a collision-limit estimate on PBE0-D3(BJ) gives the gas-phase reaction Mo(CO)5(NCMe) → Mo(CO)4(NCMe) + CO (NCMe: acetonitrile) (remark: not checked against measurements) a log10 of an upper bound on the high-pressure rate constant in s⁻¹ at 200 °C of 0.7, a log10 of an upper bound on the high-pressure rate constant in s⁻¹ at 300 °C of 3.8 and a log10 of an upper bound on the high-pressure rate constant in s⁻¹ at 400 °C of 6.0. a collision-limit estimate on PBE0-D3(BJ) gives the gas-phase reaction [Ca(OMe)2]2 → 2 Ca(OMe)2 (remark: not checked against measurements) a log10 of an upper bound on the high-pressure rate constant in s⁻¹ at 200 °C of -6.9, a log10 of an upper bound on the high-pressure rate constant in s⁻¹ at 300 °C of -2.4 and a log10 of an upper bound on the high-pressure rate constant in s⁻¹ at 400 °C of 0.7. a collision-limit estimate on CCSD(T)//PBE0-D3(BJ) gives the gas-phase reaction InH3(py) → InH3 + pyridine (py: pyridine) (remark: not checked against measurements) a log10 of an upper bound on the high-pressure rate constant in s⁻¹ at 200 °C of 7.6, a log10 of an upper bound on the high-pressure rate constant in s⁻¹ at 300 °C of 9.2 and a log10 of an upper bound on the high-pressure rate constant in s⁻¹ at 400 °C of 10.3. a collision-limit estimate on ωB97M(2)//PBE0-D3(BJ) predicts that the gas-phase reaction Ni(CO)3(CNMe) → Ni(CO)3 + CNMe (CNMe: methyl isocyanide) (remark: not checked against measurements) has a log10 of an upper bound on the high-pressure rate constant in s⁻¹ at 200 °C of -1.8 and a log10 of an upper bound on the high-pressure rate constant in s⁻¹ at 300 °C of 1.6. a collision-limit estimate on r2SCAN-D4//PBE0-D3(BJ) gives the gas-phase reaction CuCp(NCMe) → CuCp + MeCN (NCMe: acetonitrile) (remark: not checked against measurements) a log10 of an upper bound on the high-pressure rate constant in s⁻¹ at 200 °C of -3.6, a log10 of an upper bound on the high-pressure rate constant in s⁻¹ at 300 °C of 0.0 and a log10 of an upper bound on the high-pressure rate constant in s⁻¹ at 400 °C of 2.6. a collision-limit estimate on CCSD(T)//PBE0-D3(BJ) gives the gas-phase reaction Ir(Me-amd)(chd) → Ir(chd) + Me-amd (Me-amd: N,N'-dimethylacetamidinato, chd: 1,3-cyclohexadiene) (remark: not checked against measurements; the program warned about an electronic state) a log10 of an upper bound on the high-pressure rate constant in s⁻¹ at 200 °C of -32.4, a log10 of an upper bound on the high-pressure rate constant in s⁻¹ at 300 °C of -23.1 and a log10 of an upper bound on the high-pressure rate constant in s⁻¹ at 400 °C of -16.6. a collision-limit estimate on r2SCAN-D4//PBE0-D3(BJ) predicts that the gas-phase reaction Ru(Me-amd)2(CO)2 → Ru(Me-amd)2(CO) + CO (Me-amd: N,N'-dimethylacetamidinato) (remark: not checked against measurements) has a log10 of an upper bound on the high-pressure rate constant in s⁻¹ at 300 °C of -0.2 and a log10 of an upper bound on the high-pressure rate constant in s⁻¹ at 400 °C of 2.6. a collision-limit estimate on PBE0-D3(BJ) gives the gas-phase reaction InH2(SiH3) → InH2 + SiH3 (remark: not checked against measurements) a log10 of an upper bound on the high-pressure rate constant in s⁻¹ at 200 °C of -11.2, a log10 of an upper bound on the high-pressure rate constant in s⁻¹ at 300 °C of -6.3 and a log10 of an upper bound on the high-pressure rate constant in s⁻¹ at 400 °C of -2.9. a collision-limit estimate on ωB97M(2)//PBE0-D3(BJ) gives the gas-phase reaction Fe(CO)4(NCMe) → Fe(CO)3(NCMe) + CO (NCMe: acetonitrile) (remark: not checked against measurements; far from the other functionals; a ground state's spin is unsure) a log10 of an upper bound on the high-pressure rate constant in s⁻¹ at 300 °C of 0.6.